DFT results

monoclinic Li5PaS5 (No. 12)
functional: hybrid DFT (HSE06)
calculated electronic band gap: 3.02 eV

rhombohedral CaHgF6 (No. 148)
functional: DFT (r2SCAN)
calculated electronic band gap: 1.10 eV

CoIr (Pmmn)
functional: DFT (r2SCAN)
calculated electronic band gap: 0.00 eV

C14H28CoN2O12 (P-1)
functional: hybrid DFT (HSE06)
calculated electronic band gap: 4.13 eV

orthorhombic NaAgZnCl4 (No. 74)
functional: hybrid DFT (HSE06)
calculated electronic band gap: 3.85 eV

MgZnCoF6 (P-31c)
functional: hybrid DFT (HSE06)
calculated electronic band gap: 5.26 eV

PrAgOSe (P4/nmm)
functional: hybrid DFT (HSE06)
remark: 4f levels left out
calculated electronic band gap: 2.08 eV

Sc2(SO3)3 (P63/m)
functional: hybrid DFT (HSE06)
calculated electronic band gap: 5.11 eV